compound	case	functional	remark	result
a-SiO2 (1 OH per 6 Si, Si36O75H6 supercell)	reaction Si-O + HCl → Si-Cl + H-O of one molecule with one Si-O bond, at one 1.61 Å bond picked for a low transition state, with the attacked Si bonded to 4 O, and the leaving O to 2 Si at an angle of 140° to the bond, with the molecule beside it, before it reacts	r2SCAN+rVV10	the glass is a bond-switching model	Bader charge on Si at the site of attack 3.27 e; partial charge (Bader) on the leaving O -1.62 e; Bader charge of the molecule-derived Cl -0.32 e; transferred-H Bader charge 0.33 e
amorphous silicon oxycarbide with 9% C and no H (modelled as Si42C10O64)	reaction Si-C + H2O → Si-OH + H-C of one molecule with one Si-C bond, at one 1.98 Å bond picked for a low product, with the attacked Si bonded to 3 O and 1 C, and the leaving C to 4 Si at angles of 108°, 108° and 120° to the bond, with the molecule beside it, before it reacts	r2SCAN+rVV10	the glass is a bond-switching model; other bonds change too	Bader charge on Si at the site of attack 3.10 e; partial charge (Bader) on the leaving C -2.77 e; Bader charge of the molecule-derived O -1.32 e; transferred-H Bader charge 0.65 e
B-doped silica glass with B/Si = 4/15 (simulated as Si30B8O72)	reaction Si-O + H2O → Si-OH + H-O of one molecule with one Si-O bond, at one 1.62 Å bond picked for a low transition state, with the attacked Si bonded to 4 O, and the leaving O to 2 Si at an angle of 149° to the bond, in the product	r2SCAN+rVV10	the glass is a bond-switching model	Bader charge on Si at the site of attack 3.26 e; partial charge (Bader) on the leaving O -1.47 e; Bader charge of the molecule-derived O -1.47 e; transferred-H Bader charge 0.65 e
hydrogenated amorphous silicon carbon nitride (SiCN:H) with 21 at.% H (model composition Si46N32C26H28)	reaction Si-C + NH3 → Si-NH2 + H-C of one molecule with one Si-C bond, at one 1.96 Å bond picked for a low transition state, with the attacked Si bonded to 1 H and 3 C, and the leaving C to 4 Si at angles of 87°, 99° and 117° to the bond, before the molecule comes	r2SCAN+rVV10	the glass is a bond-switching model	Bader charge on Si at the site of attack 2.72 e; partial charge (Bader) on the leaving C -2.71 e
normal-density SiO2 continuous random network generated by bond switching	reaction Si-O + NH3 → Si-NH2 + H-O of one molecule with one Si-O bond, at one 1.61 Å bond picked as typical, with the attacked Si bonded to 4 O, and the leaving O to 2 Si at an angle of 132° to the bond, in the product	r2SCAN+rVV10	the glass is a bond-switching model; the attacked bond doesn't fully break	Bader charge on Si at the site of attack 3.24 e; partial charge (Bader) on the leaving O -1.48 e; Bader charge of the molecule-derived N -1.65 e; transferred-H Bader charge 0.66 e
phosphosilicate glass with one P to eight Si (modelled as Si32P4O74)	reaction Si-O + HF → Si-F + H-O of one molecule with one Si-O bond, at one 1.61 Å bond picked as typical, with the attacked Si bonded to 4 O, and the leaving O to 2 Si at an angle of 162° to the bond, at the transition state	r2SCAN+rVV10	the glass is a bond-switching model; a higher saddle may lie on the way	Bader charge on Si at the site of attack 3.28 e; partial charge (Bader) on the leaving O -1.54 e; Bader charge of the molecule-derived F -0.84 e; transferred-H Bader charge 0.69 e
amorphous hydrogenated silicon carbide (a-SiC:H) containing 42 at.% hydrogen (Si40C44H60 model)	reaction Si-C + H2O → Si-OH + H-C of one molecule with one Si-C bond, at one 1.9 Å bond picked for a low transition state, with the attacked Si bonded to 4 C, and the leaving C to 4 Si at angles of 86°, 121° and 122° to the bond, in the product	r2SCAN+rVV10	the glass is a bond-switching model	Bader charge on Si at the site of attack 2.86 e; partial charge (Bader) on the leaving C -2.19 e; Bader charge of the molecule-derived O -1.42 e; transferred-H Bader charge 0.11 e
silicon (amorphous, hydrogenated, 10 at.% H, cell formula H12Si108)	reaction Si-Si + H2O → Si-OH + H-Si of one molecule with one Si-Si bond, at one 2.45 Å bond picked for a low transition state, with the attacked Si bonded to 1 H and 3 Si, and the leaving Si to 4 Si at angles of 109°, 119° and 122° to the bond, at the transition state	r2SCAN+rVV10	a learned potential made the glass	Bader charge on Si at the site of attack 0.93 e; partial charge (Bader) on the leaving Si 0.09 e; Bader charge of the molecule-derived O -1.41 e; transferred-H Bader charge 0.56 e
hydrogenated amorphous silicon carbon nitride (SiCN:H) with 39 at.% H (model composition Si36N22C28H54)	reaction Si-CH3 + H2O → Si-OH + CH4 of one molecule with one Si-CH3 bond, at one 1.87 Å bond picked as typical, with the attacked Si bonded to 1 H and 3 C, and the leaving C to 3 H and 1 Si at angles of 105°, 113° and 114° to the bond, before the molecule comes	r2SCAN+rVV10	the glass is a bond-switching model	Bader charge on Si at the site of attack 2.74 e; partial charge (Bader) on the leaving C -0.72 e
organosilicate glass (SiCOH) with one methyl group to each Si (modelled as Si22C22O33H66)	reaction Si-CH3 + HCl → Si-Cl + CH4 of one molecule with one Si-CH3 bond, at one 1.85 Å bond picked for a low product, with the attacked Si bonded to 2 O and 2 C, and the leaving C to 3 H and 1 Si at angles of 110°, 111° and 112° to the bond, in the product	r2SCAN+rVV10	the glass is a bond-switching model	Bader charge on Si at the site of attack 3.08 e; Bader charge of the molecule-derived Cl -0.78 e
amorphous SiOCN with 11% H (modelled as Si40O40N18C10H14)	reaction Si-C + NH3 → Si-NH2 + H-C of one molecule with one Si-C bond, at one 1.84 Å bond picked as typical, with the attacked Si bonded to 1 O and 3 C, and the leaving C to 2 H and 2 Si at angles of 105°, 109° and 114° to the bond, in the product	r2SCAN+rVV10	the glass is a bond-switching model	Bader charge on Si at the site of attack 2.92 e; partial charge (Bader) on the leaving C -0.71 e; Bader charge of the molecule-derived N -1.63 e; transferred-H Bader charge 0.00 e
HfSiO4 in the amorphous state	reaction Si-O + H2O → Si-OH + H-O of one molecule with one Si-O bond, at one 1.59 Å bond picked for a low transition state, with the attacked Si bonded to 4 O, and the leaving O to 1 Si and 1 Hf at an angle of 117° to the bond, before the molecule comes	r2SCAN+rVV10	a learned potential made the glass	Bader charge on Si at the site of attack 3.24 e; partial charge (Bader) on the leaving O -1.45 e
amorphous Si44N62H26 (a model of SiN:H at 20 at.% H concentration)	reaction Si-H + HF → Si-F + H2 of one molecule with one Si-H bond, at one 1.48 Å bond picked for a low transition state, with the attacked Si bonded to H at 1.48, N at 1.71, N at 1.76 and N at 1.79 Å, and the leaving H to 1 Si, at the transition state	r2SCAN+rVV10	the glass is a bond-switching model; other bonds change too; the highest of 2 saddles; a higher saddle may lie on the way	Bader charge on Si at the site of attack 2.96 e; partial charge (Bader) on the leaving H -0.29 e; Bader charge of the molecule-derived F -0.76 e; transferred-H Bader charge 0.28 e
amorphous organosilica (SiCOH) with a quarter of its siloxane linkages replaced by Si-CH2-Si (represented by Si32C16O48H32)	reaction Si-O + HF → Si-F + H-O of one molecule with one Si-O bond, at one 1.62 Å bond picked for a low transition state, with the attacked Si bonded to 3 O and 1 C, and the leaving O to 2 Si at an angle of 127° to the bond, at the transition state	r2SCAN+rVV10	the glass is a bond-switching model; the attacked bond doesn't fully break	Bader charge on Si at the site of attack 3.15 e; partial charge (Bader) on the leaving O -1.58 e; Bader charge of the molecule-derived F -0.82 e; transferred-H Bader charge 0.70 e
amorphous Na2Si2O5	reaction Si-O + H2O → Si-OH + H-O of one molecule with one Si-O bond, at one 1.56 Å bond picked as typical, with the attacked Si bonded to 4 O, and the leaving O to 1 Si and 3 Na at angles of 112°, 113° and 144° to the bond, at the transition state	r2SCAN+rVV10	a learned potential made the glass; other bonds change too; the attacked bond doesn't fully break	Bader charge on Si at the site of attack 3.21 e; partial charge (Bader) on the leaving O -1.53 e; Bader charge of the molecule-derived O -1.36 e; transferred-H Bader charge 0.65 e
methylated silica glass (SiCOH) with three Si atoms per methyl group (simulation cell Si30C10O55H30)	reaction Si-O + H2O → Si-OH + H-O of one molecule with one Si-O bond, at one 1.62 Å bond picked for a low transition state, with the attacked Si bonded to 4 O, and the leaving O to 2 Si at an angle of 122° to the bond, before the molecule comes	r2SCAN+rVV10	the glass is a bond-switching model	Bader charge on Si at the site of attack 3.26 e; partial charge (Bader) on the leaving O -1.63 e